Calculated properties

1. ordered W$_{0.375}$Mo$_{0.625}$N (space group No. 164): PW91 DOS within ~0.4 eV of E$_{F}$ 0.394 states/eV per atom
2. Zr$_{2}$Mo$_{5}$CrN$_{8}$ (space group No. 10), pressure: 9 GPa: vdW-DF2 DOS within ~0.4 eV of E$_{F}$ 0.516 states/eV per atom
3. ordered NiGe$_{0.375}$Si$_{0.625}$ (space group No. 6), biaxial ε$_{∥}$ = -1.5%, (001) plane: GGA-PBEsol DOS within ~0.4 eV of E$_{F}$ 0.294 states/eV per atom, E(ε) − E(0) 5.506 meV per atom, direction-averaged in-plane stress σ$_{ip}$ (positive for tension) -4.622 GPa
4. HfTi$_{5}$N$_{6}$ (space group No. 10), biaxial ε$_{∥}$ = -3.6%, (001) plane: GGA-PBEsol DOS within ~0.4 eV of E$_{F}$ 0.368 states/eV per atom, E(ε) − E(0) 45.85 meV per atom, direction-averaged in-plane stress σ$_{ip}$ (positive for tension) -21.80 GPa
5. TaWN$_{2}$ (space group No. 174): GGA-PBE DOS within ~0.4 eV of E$_{F}$ 0.472 states/eV per atom
6. Ge3Si2C7 (space group Cm): r²SCAN DOS within ~0.4 eV of E$_{F}$ 0.158 states/eV per atom
7. WTaS$_{2}$Se$_{2}$ (space group No. 6): GGA-PBEsol DOS within ~0.4 eV of E$_{F}$ 0.411 states/eV per atom
8. NbRh$_{2}$CuAl$_{8}$ (space group No. 65): PW91 DOS within ~0.4 eV of E$_{F}$ 0.428 states/eV per atom
9. ordered NbMoS$_{2.5}$Se$_{1.5}$ (space group No. 156), biaxial ε$_{∥}$ = +0.8%, (0001) plane: GFN1-xTB (tight binding) DOS within ~0.4 eV of E$_{F}$ 0.565 states/eV per atom
10. Pt$_{10}$AuAlP$_{2}$ (space group No. 47), biaxial ε$_{∥}$ = +0.75%, (001) plane: AM05 (remark: doubtful) DOS within ~0.4 eV of E$_{F}$ 0.454 states/eV per atom
11. MnFe$_{2}$Co$_{4}$Ni$_{5}$ (space group No. 47), pressure: 8 GPa: r2SCAN+rVV10 DOS within ~0.4 eV of E$_{F}$ 0.664 states/eV per atom, spin polarization near the Fermi level -52.56 %, highest spin moment of any atom 3.264 μ_B
12. Zr$_{5}$AsPTe$_{4}$ (space group No. 160), biaxial ε$_{∥}$ = +2%, (0001) plane: PBE+D3(BJ) DOS within ~0.4 eV of E$_{F}$ 0.374 states/eV per atom, E(ε) − E(0) 7.588 meV per atom, direction-averaged in-plane stress σ$_{ip}$ (positive for tension) 2.575 GPa